Ta2C in P-31m by r2SCAN → shear modulus 149 GPa, modulus of elasticity in tension 381 GPa, Poisson's ratio 0.28, crystal density 15 g/cm³, B 283 GPa, universal anisotropy factor AU 0.12 [experiment: Ta2C (phase not stated): density 15.1 g/cm³ (298 K, specific gravity relative to water)]
sodium lithium cobalt chloride (NaLiCo₂Cl₆) in C2/c, monoclinic by r2SCAN+U+rVV10 → NN Co–Cl separation 2.24 Å, NN Li–Cl separation 2.47 Å, NN Na–Cl separation 2.70 Å
C₁₄H₁₈Ag₂I₄N₂ in P1̄, triclinic by r2SCAN+rVV10 → stiffness coefficient c45 3.1 GPa, stiffness coefficient c46 1.9 GPa, stiffness coefficient c56 0.4 GPa
intermetallic Sc₄CoAl₃ in P4/mmm, tetragonal by r2SCAN → Re εr at 633 nm wavelength 4.1, imaginary dielectric function ε2(633 nm) 23
zinc indium tin selenide (ZnInSnSe₄) in Imma, orthorhombic by HSE06 → calculated Eg (with SOC) 0.00 eV
YSc2Ni4Si4 in Immm by r2SCAN → intraband plasma frequency 2.72 eV, rms band velocity at the Fermi level 3.30 ×10⁵ m/s, ρ0λ product 24.1 ×10⁻¹⁶ Ω m², lowest free-carrier plasma energy 2.00 eV, max. plasma freq. 3.38 eV, figure of merit ρλ along the optimal transport axis 17.5 ×10⁻¹⁶ Ω m²
potassium silver bismuth fluoride (KAg₂BiF₈) in P1̄, triclinic by HSE06 → calculated VBM–CBM gap 2.70 eV
C15H22N2 in P21 by r2SCAN+rVV10 shifted to the HSE06 gap → n∞ 1.68, high-frequency dielectric constant ε∞ 2.83, n at 589 nm 1.72, optical birefringence (λ → ∞) 0.036, birefringence at 589 nm 0.047, Abbe number Vd 25